Calculated properties

| crystal | system | method | remark | Maxwell-averaged electron ionisation rate coefficient ⟨σv⟩ at T<sub>e</sub> = 2 eV [m³/s] | Maxwell-averaged electron ionisation rate coefficient ⟨σv⟩ at T<sub>e</sub> = 3 eV [m³/s] | Maxwell-averaged electron ionisation rate coefficient ⟨σv⟩ at T<sub>e</sub> = 5 eV [m³/s] | Maxwell-averaged electron ionisation rate coefficient ⟨σv⟩ at T<sub>e</sub> = 10 eV [m³/s] |
|---|---|---|---|---|---|---|---|
| gaseous ZrF4(NHMe2) | name: (dimethylamine)tetrafluorozirconium | binary-encounter-Bethe (BEB) theory on Hartree-Fock orbitals with an ωB97M-V threshold | not checked against measurements; Hartree-Fock's electronic state may differ from DFT's | 6.7e-17 | 8.4e-16 | 8.4e-15 | 6.3e-14 |
| gaseous GeCl2(OH)2 | name: dichlorodihydroxygermane | binary-encounter-Bethe (BEB) theory on Hartree-Fock orbitals with an ωB97M-V threshold | not checked against measurements | 1e-16 | 1.2e-15 | 1.1e-14 | 6.7e-14 |
| gaseous CoH(CO)2 | name: dicarbonylhydridocobalt | binary-encounter-Bethe (BEB) theory on Hartree-Fock orbitals with an ωB97M-V threshold | not checked against measurements; its ionization threshold is unsure; Hartree-Fock's electronic state may differ from DFT's | 2.2e-16 | 1.5e-15 | 8.9e-15 | 4.7e-14 |
| gaseous As(NH2)3 | name: triaminoarsine | binary-encounter-Bethe (BEB) theory on Hartree-Fock orbitals with an ωB97M-V threshold | not checked against measurements | 3.9e-16 | 2.7e-15 | 1.6e-14 | 7.9e-14 |
| gaseous TiCl3(NEtMe) | name: trichloro(ethylmethylamido)titanium | binary-encounter-Bethe (BEB) theory on Hartree-Fock orbitals with an ωB97M-V threshold | not checked against measurements; Hartree-Fock's electronic state may differ from DFT's | 3.3e-16 | 3.2e-15 | 2.4e-14 | 1.4e-13 |
| gaseous LaCl | name: lanthanum monochloride | binary-encounter-Bethe (BEB) theory on Hartree-Fock orbitals with an ωB97M-V threshold | not checked against measurements; its ionization threshold is unsure; Hartree-Fock's electronic state may differ from DFT's; a ground state's spin is unsure; spin-contaminated | 4.6e-15 | 1.6e-14 | 4.9e-14 | 1.4e-13 |
| gaseous Ga(vinyl) | name: vinylgallium | binary-encounter-Bethe (BEB) theory on Hartree-Fock orbitals with an ωB97M-V threshold | not checked against measurements | 6.3e-16 | 3.6e-15 | 1.8e-14 | 7.3e-14 |
| gaseous HfFCl2 | name: dichlorofluorohafnium | binary-encounter-Bethe (BEB) theory on Hartree-Fock orbitals with an ωB97M-V threshold | not checked against measurements; Hartree-Fock's electronic state may differ from DFT's | 3.2e-16 | 2.3e-15 | 1.4e-14 | 7.4e-14 |
| gaseous GeHCl2 | name: dichlorogermyl radical | binary-encounter-Bethe (BEB) theory on Hartree-Fock orbitals with an ωB97M-V threshold | not checked against measurements | 2.3e-16 | 1.9e-15 | 1.3e-14 | 7e-14 |
| gaseous Ir(OAc)2 | name: bis(acetato)iridium | binary-encounter-Bethe (BEB) theory on Hartree-Fock orbitals with an ωB97M-V threshold | not checked against measurements; Hartree-Fock's electronic state may differ from DFT's | 3.5e-16 | 2.8e-15 | 1.9e-14 | 1.1e-13 |
| gaseous CuCl2 | name: copper dichloride | binary-encounter-Bethe (BEB) theory on Hartree-Fock orbitals with an ωB97M-V threshold | not checked against measurements; Hartree-Fock's electronic state may differ from DFT's | 1.7e-16 | 1.7e-15 | 1.2e-14 | 6.3e-14 |
| gaseous MoO(NH2) | name: amidooxomolybdenum | binary-encounter-Bethe (BEB) theory on Hartree-Fock orbitals with an ωB97M-V threshold | not checked against measurements; Hartree-Fock's electronic state may differ from DFT's | 4.1e-16 | 2.5e-15 | 1.3e-14 | 6.2e-14 |
| gaseous TiF4(SMe2) | name: (dimethyl sulfide)tetrafluorotitanium | binary-encounter-Bethe (BEB) theory on Hartree-Fock orbitals with an ωB97M-V threshold | not checked against measurements; Hartree-Fock's electronic state may differ from DFT's | 1.6e-16 | 1.4e-15 | 1.1e-14 | 7.4e-14 |
| gaseous RhCl2Br | name: bromodichlororhodium | binary-encounter-Bethe (BEB) theory on Hartree-Fock orbitals with an ωB97M-V threshold | not checked against measurements; Hartree-Fock's electronic state may differ from DFT's; a ground state's spin is unsure | 3.7e-16 | 3.1e-15 | 2e-14 | 1e-13 |
| gaseous GeH2FCl | name: chlorofluorogermane | binary-encounter-Bethe (BEB) theory on Hartree-Fock orbitals with an ωB97M-V threshold | not checked against measurements | 8e-17 | 9.1e-16 | 7.5e-15 | 4.5e-14 |
| gaseous AlH(OSiH3) | name: hydrido(siloxo)aluminium | binary-encounter-Bethe (BEB) theory on Hartree-Fock orbitals with an ωB97M-V threshold | not checked against measurements | 4.9e-16 | 2.9e-15 | 1.5e-14 | 7e-14 |
| gaseous MoCl2(NCMe) | name: (acetonitrile)dichloromolybdenum | binary-encounter-Bethe (BEB) theory on Hartree-Fock orbitals with an ωB97M-V threshold | not checked against measurements; Hartree-Fock's electronic state may differ from DFT's | 3.2e-16 | 2.8e-15 | 1.9e-14 | 1.1e-13 |
| gaseous SiH2(NMe2)2 | name: bis(dimethylamino)silane | binary-encounter-Bethe (BEB) theory on Hartree-Fock orbitals with an ωB97M-V threshold | not checked against measurements | 5.4e-16 | 3.9e-15 | 2.4e-14 | 1.3e-13 |
| gaseous SiMe2(OEt) | name: ethoxodimethylsilicon | binary-encounter-Bethe (BEB) theory on Hartree-Fock orbitals with an ωB97M-V threshold | not checked against measurements | 6.8e-16 | 3.8e-15 | 2.1e-14 | 1.1e-13 |
| gaseous Sn(SH)4 | name: tetrakis(sulfanyl)tin | binary-encounter-Bethe (BEB) theory on Hartree-Fock orbitals with an ωB97M-V threshold | not checked against measurements | 6e-16 | 4.9e-15 | 3.1e-14 | 1.5e-13 |
| gaseous MoCl4(OiPr) | name: tetrachloro(isopropoxo)molybdenum | binary-encounter-Bethe (BEB) theory on Hartree-Fock orbitals with an ωB97M-V threshold | not checked against measurements; its ionization threshold is unsure; Hartree-Fock's electronic state may differ from DFT's | 3.7e-16 | 3.6e-15 | 2.7e-14 | 1.5e-13 |
| gaseous YH(OMe)2 | name: hydridodimethoxoyttrium | binary-encounter-Bethe (BEB) theory on Hartree-Fock orbitals with an ωB97M-V threshold | not checked against measurements; Hartree-Fock's electronic state may differ from DFT's | 4.5e-16 | 3.2e-15 | 1.9e-14 | 9.4e-14 |
| gaseous ReOF4 | name: tetrafluorooxorhenium | binary-encounter-Bethe (BEB) theory on Hartree-Fock orbitals with an ωB97M-V threshold | not checked against measurements; Hartree-Fock's electronic state may differ from DFT's | 2.1e-17 | 2.7e-16 | 3.2e-15 | 2.9e-14 |
| gaseous Si(nPr)F3 | name: trifluoro(propyl)silane | binary-encounter-Bethe (BEB) theory on Hartree-Fock orbitals with an ωB97M-V threshold | not checked against measurements | 7.5e-17 | 9.3e-16 | 8.7e-15 | 6.1e-14 |